Simulation summary

- orthorhombic BiBaS3 (space group Imma, orthorhombic): GGA-PBEsol (remark: without LO-TO splitting) highest phonon wavenumber at q = 0 (without LO–TO splitting) 273 cm^-1
- orthorhombic Pt3ScLu2Li3Ge3 (space group Imm2, orthorhombic): PET-OMAD-S (machine-learned potential) (remark: without LO-TO splitting) highest phonon wavenumber at q = 0 (without LO–TO splitting) 380 cm^-1
- trigonal Cd3MgSeTe3 (space group P3m1, trigonal): HSE (remark: without LO-TO splitting) highest phonon wavenumber at q = 0 (without LO–TO splitting) 264 cm^-1
- triclinic GaHgBr4 (space group P-1, triclinic): rVV10 (remark: without LO-TO splitting) highest phonon wavenumber at q = 0 (without LO–TO splitting) 272 cm^-1
- orthorhombic Zn3MgSe3Te (space group Amm2, orthorhombic), -3% biaxial strain in the (001) plane: GGA-PBEsol (remark: without LO-TO splitting) highest phonon wavenumber at q = 0 (without LO–TO splitting) 303 cm^-1
- rhombohedral Ga3In2Sc2N7 (space group R3m, rhombohedral): PET-OMat-S (machine-learned potential) (remark: without LO-TO splitting) highest phonon wavenumber at q = 0 (without LO–TO splitting) 638 cm^-1
- trigonal Zn2CdTe3 (space group P3m1, trigonal): HSE (remark: without LO-TO splitting) highest phonon wavenumber at q = 0 (without LO–TO splitting) 185 cm^-1
- Y3PdHg2 (space group P-3m1): HSE (remark: without LO-TO splitting) highest phonon wavenumber at q = 0 (without LO–TO splitting) 154 cm^-1
- monoclinic PbZnAsSb (space group Cc, monoclinic), on the lattice of ZnSnAsSb: PET-MAD-S 1.6 (machine-learned potential) (remark: without LO-TO splitting) highest phonon wavenumber at q = 0 (without LO–TO splitting) 262 cm^-1
- rhombohedral Sn5Ge2Si3 (space group R3m, rhombohedral): PET-MAD-S 1.6 (machine-learned potential) (remark: without LO-TO splitting) highest phonon wavenumber at q = 0 (without LO–TO splitting) 378 cm^-1
- Ge3Si5 (space group R3m), +1.6% uniaxial strain along [0001], other dimensions held: GFN1-xTB (tight binding) (remark: without LO-TO splitting) highest phonon wavenumber at q = 0 (without LO–TO splitting) 432 cm^-1
- rhombohedral AgCaSeBr (space group R-3m, rhombohedral): rVV10 (remark: without LO-TO splitting) highest phonon wavenumber at q = 0 (without LO–TO splitting) 228 cm^-1
- Li4CuNI2 (space group Immm): GGA-PBEsol (remark: without LO-TO splitting) highest phonon wavenumber at q = 0 (without LO–TO splitting) 646 cm^-1
- β-AlCo, +2% biaxial strain in the (111) plane: AM05 (remark: without LO-TO splitting) highest phonon wavenumber at q = 0 (without LO–TO splitting) 354 cm^-1
- hexagonal GaPtSr (space group P-6m2, hexagonal): PET-OMAD-S (machine-learned potential) (remark: without LO-TO splitting) highest phonon wavenumber at q = 0 (without LO–TO splitting) 210 cm^-1
- cubic InCu4La (space group F-43m, cubic), +2% biaxial strain in the (001) plane: r²SCAN (remark: without LO-TO splitting) highest phonon wavenumber at q = 0 (without LO–TO splitting) 206 cm^-1